With r²SCAN, we obtain for the (100) surface plane of cadmium mercury sulfide CdHg<sub>2</sub>S<sub>3</sub> in Imm2 (4.1 Å film) an E<sub>surf</sub> of 0.26 J/m2.
With SCAN, we obtain for Ba3HfZrO7 in Cmcm (remark: doubtful: it includes the strain energy of another functional's geometry) a mixing enthalpy with respect to I4/mmm Ba<sub>3</sub>Hf<sub>2</sub>O<sub>7</sub> and I4/mmm Ba<sub>3</sub>Zr<sub>2</sub>O<sub>7</sub> of -0.256 meV atom⁻¹.
With optPBE-vdW, we obtain for the barium tin nitride Ba<sub>3</sub>SnN in P6<sub>3</sub>/mmc an electronic DOS in a window of about ±0.4 eV centered on the Fermi energy of 0.843 states/eV per atom.
With r²SCAN, we obtain for B2 GdAl an electronic DOS in a window of about ±0.2 eV centered on the Fermi energy of 0.409 states/eV per atom, a mean magnitude of the group velocity on the Fermi surface of 5.114 10⁵ m/s, a spin polarization near the Fermi level of 1.54 % and a highest spin moment of any atom of 6.868 μB.
Calculations on Nb<sub>Hf</sub> (site 2 of 3) in Hf<sub>3</sub>W<sub>3</sub>C<sub>4</sub>Si<sub>2</sub> in P3m1 (16.7% Nb) with r²SCAN yield an electronic DOS in a window of about ±0.4 eV centered on the Fermi energy of 0.395 states/eV per atom.
Calculations on the (010) surface plane of zirconium chromium nitride Zr<sub>2</sub>CrN<sub>3</sub> in Immm (4.5 Å film) with HISS yield an electronic DOS in a window of about ±0.2 eV centered on the Fermi energy of 0.195 states/eV per atom, a spin polarization near the Fermi level of -29.91 % and a highest spin moment of any atom of 3.104 μB.
Calculations on the (100) surface plane of RhCo<sub>2</sub>Pt intermetallic in I-4m2 (5.5 Å film) with HISS yield an electronic DOS in a window of about ±0.2 eV centered on the Fermi energy of 0.242 states/eV per atom and a highest spin moment of any atom of 2.492 μB.
With HSE, we obtain for Cr<sub>Te</sub> (6-fold site) in Te<sub>4</sub>O<sub>9</sub> in R-3 (1 in 8) a calculated largest energy gap near the Fermi level of 2.523 eV and a calculated energy separation between the highest filled and lowest empty states of 2.523 eV.
With GGA-PBEsol, we obtain for Nb<sub>Hf</sub> in hafnium sulfide Hf<sub>2</sub>S in P6<sub>3</sub>/mmc (1 in 16) an electronic DOS in a window of about ±0.4 eV centered on the Fermi energy of 0.532 states/eV per atom.
With HSE, we obtain for Ti2PtAgAl2 in P-6m2 (remark: doubtful: it includes the strain energy of another functional's geometry) an enthalpy of formation of -0.58 eV per atom.
With r²SCAN, we obtain for Sn<sub>Si</sub> in platinum silicide Pt<sub>3</sub>Si in C2/m (1 in 8) a substitution energy E<sub>sub</sub> of 1.24 eV.
With r2SCAN+D3(BJ)-ATM, we obtain for Zr substituting for V in wolframite-type InVO4 in P2/c (1 in 4) a calculated energy separation between the highest filled and lowest empty states of 0.428 eV.
Calculations on the (11-20) surface of TaWC2 in P-6m2 (4.4 Å film) with SOGGA (remark: doubtful: it includes the strain energy of another functional's geometry) yield an E<sub>surf</sub> of 3.66 J/m2.
Calculations on V<sub>As</sub><sup>0</sup> in YNbAsO in P4/nmm (32-atom cell, from the pure elements) with r²SCAN yield an E<sub>form</sub> of 3.13 eV.
With GGA-PBEsol, we obtain for BaAgAlH6 in F-43m a unit-cell parameter a of 7.666 Å, a density ρ of 4.102 g/cm³, an average nearest-neighbor distance ⟨d<sub>NN</sub>⟩ of 1.929 Å and a min. internuclear distance of 1.803 Å.
With Hartree-Fock, we obtain for F substituting for O (site 4 of 4) in Cu3Nb2O8 in P-1 (1 in 16) (remark: not the ground state) a total magnetization of the cell of 5 μB and a highest spin moment of any atom of 0.934 μB.